- wurtzite gallium nitride, Au in an interstitial position, charge 0, spin 1/2, about C1 symmetry, nucleus: N with 4 Ga at 1.93 to 1.98 Å, 3.08 Å from the atom with the most spin: r²SCAN on HSE06 geometries net spin on the atom (in its Voronoi cell) 0.057 electrons
- V_Al + 3 H near the a-Al₂O₃/a-InGaZnO₄ interface, 1.8 Å into the a-Al₂O₃ from interface 1: DFT (r2SCAN) (remark: one site in one model; not checked against measurements) binding energy (positive if bound) relative to 3 separate atoms of interstitial H 5.2 Å into the amorphous Al2O3 (Fermi level at the VBM of amorphous InGaZnO4) 2.54 eV
- α-quartz silica [P3₂21, trigonal], defect pair of a missing Si atom and a P-for-Si substitution, total spin moment of 1 μB in the 0 charge state and 0 μB in the -1 charge state, with a metastable structure in the -1 charge state: hybrid DFT (HSE06) mass-weighted displacement ΔQ between the charge states (0/-1) 6.88 amu^½ Å, largest displacement of an atom between the charge states (0/-1) 1.00 Å
- atomic N adsorbed on Cu(100), with half a layer of Cl in fourfold hollows (c(2×2)), coverage 0.99 per nm²: RPBE (remark: not checked against measurements) adsorption energy (negative if bound) -2.84 eV, adsorption energy (against half a free N2 molecule) 2.23 eV
- interstitial H in non-crystalline In-Sn oxide of metal ratio In:Sn = 1:1, electron chemical potential at the CBM, ½H₂ as the reservoir: hybrid DFT (HSE06) (remark: a learned potential made the glass; not checked against measurements; some of its traps are shallow in r2SCAN, and may ionise in a larger cell) standard deviation over sites of the formation energy (charge -1) 0.36 eV
- hexagonal lanthana, N-for-O substitution, μ_tot(q = 0) = 1 μB, μ_tot(q = -1) = 0 μB: DFT (r2SCAN) (remark: the host also self-traps holes; such barriers missed their lab check, and real ones can be far lower) classical capture barrier from the configuration-coordinate curves (hole capture at charge -1) 0.23 eV, Marcus capture barrier (hole capture at charge -1) 0.20 eV
- gaseous LaCl2(OMe), name: dichloro(methoxo)lanthanum: binary-encounter-Bethe (BEB) theory on G0W0 levels//ωB97X-D3(BJ) (remark: not checked against measurements) total electron-impact ionization cross section at 100 eV 17.0 Å², total electron-impact ionization cross section at 200 eV 13.2 Å², total electron-impact ionization cross section at 500 eV 7.66 Å², total electron-impact ionization cross section at 1000 eV 4.61 Å²
- molybdenum [Im3̄m, cubic], cleavage through a sheet of Zn on Mo sites in the (100) plane, 2.52 Zn atoms/nm² (1 per 4 primitive surface cells), charge-neutral supercell, cleaved between atomic layers 1.58 Å apart: DFT (r2SCAN) (remark: r2SCAN probably overstates the clean faces' magnetism) largest atomic magnetic moment (at a rigid opening of 2.2 Å) 0.94 μB, largest atomic magnetic moment (rigidly separated, far apart) 1.08 μB
- otherwise bare Y₂O₃(111) slab in the bixbyite structure carrying 4.6 adsorbed HCl per nm², removal of one surface atom as H2O(g), surface area of 1.94 nm² per cell: RPBE//r²SCAN+rVV10 (remark: not checked against measurements; a rebuilt layer, which a real surface needn't reach; an upper bound) removal energy (at the easiest site found, with any ligands taken from the surface) 0.91 eV
- anatase titanium dioxide, Co-for-Ti substitution: DFT (r2SCAN) Bader charge of the Co atom (defect charge +4) 1.80 e, Bader charge of the Co atom (defect charge +1) 1.82 e, Bader charge of the Co atom (defect charge 0) 1.74 e, Bader charge of the Co atom (defect charge -1) 1.58 e, Bader charge of the Co atom (defect charge -2) 1.48 e
- gas-phase dissociative electron attachment e⁻ + BMe3(OMe2) → BMe2(OMe2) + CH3⁻: ωB97M-V//ωB97X-D3(BJ) (remark: not checked against measurements) thermochemical threshold energy at 0 K 4.26 eV
- Ta diffusion along the (20-21)[1-210] symmetric tilt grain boundary in hcp Ru: RPBE (remark: the same calculation in r2SCAN missed its lab check) segregation energy from its most stable site in bulk Ru (negative if bound) -0.51 eV
- β-gallium(III) oxide [C2/m, monoclinic], defect pair of a Zn-for-Ga substitution and a Sn-for-Ga substitution, charge +1, spin 1/2, on the Ga site with 4 O at a mean 1.84 Å and the Ga site with 6 O at a mean 2.00 Å, about Cs symmetry, nucleus: Ga with 6 O at 1.88 to 2.10 Å, 4.36 Å from the atom with the most spin, mean of 2 alike: PBEsol on HSE06 geometries (remark: the isotropic part lacks core polarization) isotropic ⁶⁹Ga hyperfine coupling a -8.24 MHz, axial ⁶⁹Ga hyperfine coupling b (A∥ = a + 2b) 0.75 MHz
- substitutional N replacing O at the monoclinic HfO₂ (011) twin boundary, substituting on the most open O site, charge -1, one solute atom per 1.13 nm²: DFT (r2SCAN) (remark: not checked against measurements; no finite-size charge correction; the two grains differ in potential) segregation energy from a substitutional site in bulk HfO2 (negative if bound) -0.13 eV
- SiO₂/Si₀.₇₅Ge₀.₂₅(001) interface with the Si₀.₇₅Ge₀.₂₅ strained to Si, Si dangling bond (backed by two Si and one Ge, a model of the Pb1 centre) near the interface, 1.0 Å into the Si0.75Ge0.25 from interface 1, total charge 0, reaction: Si-F + H2O → Si-OH + HF: r²SCAN + transition-state theory with a kT/h prefactor (remark: one path at one site in one model; a higher saddle may be missing; not checked against measurements) log10 of the zero-point-corrected forward rate per second (at 125 °C) -4.9, log10 of the zero-point-corrected forward rate per second (at 400 °C) 2.6, log10 of the zero-point-corrected reverse rate per second (at 125 °C) -0.2, log10 of the zero-point-corrected reverse rate per second (at 400 °C) 5.4
- Ti₂AlC [P6₃/mmc, hexagonal], MAX phase, (101̄0)[1̄21̄0] shear, other stresses relaxed: DFT-PBEsol true shear stress (at 1.4% shear strain) 1.76 GPa, true shear stress (at 3.5% shear strain) 4.39 GPa, true shear stress (at 7% shear strain) 8.64 GPa, true shear stress (at 10.5% shear strain) 12.6 GPa, true shear stress (at 14% shear strain) 16.0 GPa, true shear stress (at 17.5% shear strain) 18.1 GPa
- gaseous MgCp(vinyl), name: (cyclopentadienyl)(vinyl)magnesium: binary-encounter-Bethe (BEB) theory on G0W0 levels//ωB97X-D3(BJ) (remark: not checked against measurements) total electron-impact ionization cross section at 70 eV 20.2 Å², total electron-impact ionization cross section at 100 eV 19.3 Å², total electron-impact ionization cross section at 200 eV 14.9 Å², total electron-impact ionization cross section at 500 eV 8.56 Å², total electron-impact ionization cross section at 1000 eV 5.14 Å²
- a-InZnO (In:Zn = 2:1), In atom (bonded to 5 O; to 6 O without the defect; 2.57 Å from the defect) at an O vacancy holding two H (charge +2; as one H on metal and a hydroxyl; the missing O was bonded to 3 In and 1 Zn; nearest metals In at 2.1 Å, In at 2.1 Å, In at 2.6 Å, Zn at 2.9 Å and In at 3.2 Å): HSE06 on r²SCAN geometries (remark: such values missed their lab check, which had only other elements; a learned potential made the glass) quadrupole coupling C_Q of ¹¹⁵In 305 MHz
- amorphous multicomponent oxide with In, Ga and Zn cations in a mole ratio of 1:4:1, O atom (bonded to 1 In, 1 Ga and 1 Zn at 1.83 to 2.00 Å), quenched structure 7, no defects: DFT (r2SCAN) (remark: such values missed their lab check; a learned potential made the glass) quadrupole coupling C_Q of ¹⁷O 5.73 MHz, field-gradient asymmetry η 0.43
- a-GaZnO (Ga:Zn = 5:1), O atom (bonded to 3 Ga; 2.77 Å from the defect) at an O vacancy holding one H (charge +1; as H on metal; the missing O was bonded to 3 Ga; nearest metals Ga at 1.6 Å, Ga at 1.9 Å, Ga at 2.3 Å, Ga at 3.2 Å and Ga at 3.6 Å): HSE06 on r²SCAN geometries (remark: such values missed their lab check; a learned potential made the glass; includes a lasting rearrangement of the glass) quadrupole coupling C_Q of ¹⁷O 7.06 MHz
- amorphous In-Ga oxide (In:Ga = 2:1), O atom (bonded to 2 In and 1 Ga; 2.96 Å from the defect) at an O vacancy holding one H (charge -1; as H on metal; the missing O was bonded to 2 In and 1 Ga; nearest metals Ga at 1.6 Å, In at 1.9 Å, In at 2.4 Å, In at 3.1 Å and Ga at 3.1 Å): HSE06 on r²SCAN geometries (remark: such values missed their lab check; a learned potential made the glass; metals trap two of the electrons, and in HSE06 such forms are almost never as stable as charge +1) quadrupole coupling C_Q of ¹⁷O 6.16 MHz
- reaction SiCl* → Cl* + Si* on Ni-terminated δ-Ni2Si(100) (axes b < a < c) precovered with 3.8 SiCl per nm², in-plane cell area 1.05 nm²: harmonic transition-state theory on optB88-vdW//rev-vdW-DF2 (remark: the same calculation in rev-vdW-DF2 missed its lab check on clean surfaces' barriers) log10 of the forward rate constant in s⁻¹ (200 °C) 5.8, log10 of the forward rate constant in s⁻¹ (300 °C) 7.0, log10 of the forward rate constant in s⁻¹ (400 °C) 7.8, log10 of the backward rate constant in s⁻¹ (300 °C, per site at unit coverages) 8.6
- a free-standing (111) film of 6 cation layers cut from polar orthorhombic (Pca21) ZrO2, polar axis c, 1×2 cell, with 2 × (OH⁻ added on the positive face and H⁺ added on the negative face), doped with 2 Y for Zr and 1 O vacancy per 92 Å² cell, dopants in the middle layers: PBEsol on r²SCAN+rVV10 geometries (remark: not checked against measurements) solution energy (taking up bixbyite Y2O3 and giving off monoclinic ZrO2) 0.441 eV per Y
- (0001)-oriented wurtzite Al₀.₈₆B₀.₁₄N between shorted (111)-oriented iridium electrodes, t_FE = 8 cation layers, ordered alloy (minority-cation zigzag chains), Ir (fcc) strained to the FE, abrupt interfaces, single domain: PBEsol with a finer k-mesh on r²SCAN+rVV10 geometries (remark: the same calculation in HSE06 missed its lab check) electron barrier (interface that the polarization points away from) 3.04 eV, electron barrier (interface that the polarization points toward) 2.44 eV, hole barrier (interface that the polarization points away from) 1.33 eV, hole barrier (interface that the polarization points toward) 1.93 eV